tin(II) telluride in F-43m, No. 216 | GGA-PBEsol | E − E(NiAs-type): 299.4 meV/atom
CdSe in Fm-3m | RPA@r2SCAN | E − E(NiAs-type): -21.96 meV/atom